Simulation summary

Formula	Symmetry	Case	Theory	Remark	Result	experiment
Ir2PdGa3	P4/mmm, no. 123	(110) slab, 10.3 Å thin film	PBEsol	-	workfunction 5.00 eV	-
MgPt6Pd	Fm-3m, no. 225	-	PBEsol+DMFT	-	maximum PM-phase persistent d-shell moment 0.033 μB; maximum instantaneous local moment of a d shell 0.761 μB	-
Y4AgZn	P4/mmm, no. 123	(110) slab, 5.0 Å thin film	r2SCAN+D3(BJ)-ATM	-	electronic density of states near the Fermi level (within about 0.2 eV) 1.089 states/eV per atom	-
Sc5Pt4Zn	P4/mmm, no. 123	(110) slab, 9.4 Å thin film	r2SCAN	-	average nearest-neighbor distance 2.743 Å; geometric slab thickness excluding atomic radii 7.164 Å; shortest interatomic distance 2.647 Å	-
GeO2 (germania)	C2/m, no. 12	-	PBEsol	-	isotropic shear modulus μ (Hill approximation) 89.12 GPa; E_VRH 230.8 GPa; Voigt-Reuss-Hill Poisson ratio ν_VRH 0.295; polycrystalline longitudinal elastic wave velocity v_l 7.253 km s⁻¹; transverse elastic wave velocity in the polycrystal 3.914 km s⁻¹; Debye temperature from elastic constants 604.6 K	GeO2 (amorphous): Young's modulus 43 GPa, Poisson's ratio 0.192, longitudinal speed of sound 3.61 km/s (290 K); GeO2 (rutile structure, P42/mnm): shear modulus 150.8 GPa (298 K, isotropic average); GeO2 (rutile, P42/mnm): transverse speed of sound 4.902 km/s (293 K, Hill average of single-crystal elastic constants, ultrasonic pulse), Debye temperature 773.3 K (293 K, from elastic constants, Hill average of single-crystal elastic constants, ultrasonic pulse)
ordered Hf0.75Ti0.25Te2	R-3m, no. 166	-	r2SCAN+D3(BJ)	-	electronic density of states near the Fermi level (within about 0.4 eV) 0.276 states/eV per atom	-
TiVCl6	C2/m, no. 12	manganese atom occupying a vanadium lattice site (Mn_{V}), site fraction 1/4	r2SCAN	-	total spin magnetic moment of the cell 2 μB; largest on-site spin moment 4.467 μB	-
TiRhSi	-	(100) slab, around 12 angstroms thick, outermost titanium swapped out for niobium	HSE06	-	electronic density of states near the Fermi level (within about 0.2 eV) 0.338 states/eV per atom; spin polarization around the Fermi energy 9.63 %; largest on-site spin moment 0.522 μB	-
laurionite-type BaHOCl	-	(010) slab, 11.9 Å thin film	PET-OMAD-S (machine-learned potential)	-	surface energy γ 0.26 J m⁻²	-
A15 Ti3Ir	Pm-3n, no. 223	gold atom occupying an iridium lattice site (Au_{Ir}), site fraction 1/8	r2SCAN	-	unit-cell parameter a 5.011 Å; average of the 12 shortest interatomic distances from the doping site 2.844 Å; per-atom volume change ΔV/V_0 0.692 %	-
V6PdAl	Pm-3, no. 200	neutral palladium monovacancy (v_{Pd}), pure-element reservoirs, 32-atom supercell	r2SCAN	-	formation energy 3.83 eV	-
Bi3SbO6	Pc, no. 7	-	SevenNet-0 (machine-learned potential)	-	isotropic shear modulus μ (Hill approximation) 22.86 GPa; E_VRH 56.63 GPa; maximum phonon frequency at Γ (simulation cell) 522.4 1/cm; Voigt-Reuss-Hill Poisson ratio ν_VRH 0.238; polycrystalline longitudinal elastic wave velocity v_l 2.840 km s⁻¹; transverse elastic wave velocity in the polycrystal 1.664 km s⁻¹	-
TaNiSi	P-62m, no. 189	(10-10) slab, 10.6 Å thin film	HISS	doubtful: it includes the strain energy of another functional's geometry	surface energy γ 3.08 J m⁻²	-
Mg2Sc4Sn3Si	Amm2, no. 38	-	PBEsol	-	V/N 21.5 Å3/atom	-
Ba2CdH6	I4/mmm, no. 139	neutral hydrogen monovacancy (V_{H}) (12-fold site), supercell size: 45 atoms	r2SCAN	-	total spin magnetic moment of the cell 1 μB; largest on-site spin moment 0.037 μB	-
CrMnPd6	P4/mmm, no. 123	iron atom occupying a manganese lattice site (Fe_{Mn}), site fraction 1/4	SevenNet-l3i5 (machine-learned potential)	-	substitutional energy 1.21 eV	-
Nb2Ru3In	P4/mmm, no. 123	(110) slab, 4.5 Å thin film	PBEsol	-	electronic density of states near the Fermi level (within about 0.2 eV) 0.861 states/eV per atom	-
Mo2S2SeTe	-	two-dimensional crystal	r2SCAN+rVV10	-	calculated max. energy gap near E_F 1.605 eV; calculated HOMO-LUMO energy gap ΔE_HL 1.605 eV	-
NbFeNi2	I4/mmm, no. 139	-	PET-OMat-S (machine-learned potential)	-	bulk elastic modulus 159 GPa	-
La4AuAg2In	R-3m	Cd substituting for In, 1 in 4	r2SCAN	-	unit-cell parameter a 5.425 Å; length of lattice vector c 26.55 Å; average of the 14 shortest interatomic distances from the doping site 3.524 Å; per-atom volume change ΔV/V_0 -0.158 %	-
Ir2BiO6	P-31m, no. 162	(11-20) slab, 5.3 Å thin film	r2SCAN	not the ground state	electronic density of states near the Fermi level (within about 0.2 eV) 0.482 states/eV per atom; spin polarization around the Fermi energy -52.74 %; largest on-site spin moment 0.259 μB	-
Ni2Si (dinickel silicide)	Fm-3m, no. 225	(111) slab, 12.1 Å thin film	r2SCAN	-	surface energy γ 1.51 J m⁻²	-
La2AgBi	P4/mmm	neutral La interstitial, 32-atom cell, from the pure elements	LDA	doubtful: it includes the strain energy of another functional's geometry	formation energy 1.18 eV	-
Ti2PtAgAl2	P-6m2, no. 187	(11-20) slab, 4.4 Å thin film	optB88-vdW	doubtful: it includes the strain energy of another functional's geometry	surface energy γ 1.58 J m⁻²	-